tetragonal (P42/nmc) HfO2 with Ca on 6.25% of the cation sites and compensating vacancies on 3.12% of the O sites (clamped to the polar phase's (001) plane at -2% biaxial strain, in its own lowest orientation, one quasi-random Hf30Ca2O62 cell) was studied in DFT-LDA (remark: not checked against measurements; the tetragonal cell is distorted, and is tetragonal only on average), where its computed E_gap (counting any defect levels) equals 4.00 eV.

Within DFT-LDA, layered hexagonal GaN co-doped with 16.7 cat% Sr and 16.7 cat% Sn, held flat (stress-free, one quasi-random Ga32Sr8Sn8N48 cell) (remark: the same calculation in HSE06 missed its lab check) is found to have a computed E_gap (counting any defect levels) of 0.34 eV.

Within HSE06 on r2SCAN+rVV10 geometries, polar o-HfO2 with 12.5% of the cations replaced by Ce ((111) film at 0% biaxial strain, one quasi-random Hf28Ce4O64 cell, lowest unconstrained path found for polarization reversal in 32 formula units) is found to have a computed E_gap (at the transition state) of 3.94 eV.

Within DFT (PBEsol), wurtzite AlN with 12.5% Sr and 12.5% Si on the cation sublattice (stress-free, one quasi-random Al36Sr6Si6N48 cell) (remark: the same calculation in HSE06 missed its lab check) is found to have a computed E_gap (counting any defect levels) of 1.92 eV.

Within optB86b-vdW, a bilayer of GaSe-type Ga2SSe (S-Ga-Ga-Se from the bottom) on PtSe2 in AbC AccA stacking (sites lettered from the bottom, anions in capitals, strained to a common lattice) (remark: not checked against measurements) is found to have a computed E_gap of 1.26 eV.

the bilayer of one GaSe-type InTe layer on one polar α-In2Se3-type Ga2Se3 layer (√3×√3 on 2×2 cells, rotated by 30°, the polar layer strained to fit, the polar layer's dipole away from GaSe-type InTe, which lies on its sixfold side) was studied in HSE06 on r2SCAN+rVV10 geometries (remark: not checked against measurements), where its computed E_gap equals 1.20 eV.

Within HSE06 on r2SCAN+rVV10 geometries, monolayer boron phosphide on a polar monolayer of α-In2Se3-type Ga2S3 (2×2 on √3×√3 cells, rotated by 30°, the polar layer strained to fit, the polar layer's dipole towards boron phosphide, which lies on its fourfold side) (remark: not checked against measurements) is found to have a computed E_gap of 1.33 eV.

t-phase Hf0.5Zr0.5O2 (P42/nmc) with 6.25% Ba (cation-site basis) and 3.12% compensating O vacancies (O-site basis) (clamped to the polar phase's (001) plane at 0% biaxial strain, in its own lowest orientation, one quasi-random Hf15Zr15Ba2O62 cell) was studied in DFT (r2SCAN) (remark: not checked against measurements; the tetragonal cell is distorted, and is tetragonal only on average), where its computed E_gap (counting any defect levels) equals 4.40 eV.

B1-phase AlN with Ga occupying 4.17% and Gd occupying 4.17% of cation sites (stress-free, one quasi-random Al44Ga2Gd2N48 cell) was studied in DFT-LDA (remark: the same calculation in HSE06 missed its lab check; 4f levels left out), where its computed E_gap (counting any defect levels) equals 3.58 eV.

a bilayer of WSiGeN4 (N-Si-N-W-N-Ge-N from the bottom) on WSi2N4 in AbBcBbA CaAbAaC stacking (sites lettered from the bottom, anions in capitals, strained to a common lattice) was studied in optB86b-vdW (remark: not checked against measurements), where its computed E_gap equals 1.74 eV.

layered hexagonal (held flat) Al0.67Sc0.33N with As on 4.17% of the anion sites (stress-free, one quasi-random Al32Sc16N46As2 cell) was studied in HSE06 on r2SCAN+rVV10 geometries (remark: this method missed its lab check), where its computed E_gap (counting any defect levels) equals 2.33 eV.

Within HSE06 on r2SCAN+rVV10 geometries, Be,O-codoped wurtzite Al0.75Sc0.25N with 8.33% of the cation sites occupied by Be and 8.33% of the anion sites by O (stress-free, one quasi-random Al32Sc12Be4N44O4 cell, lowest unconstrained path found for polarization reversal in 48 formula units) is found to have a computed E_gap (at the transition state) of 4.13 eV.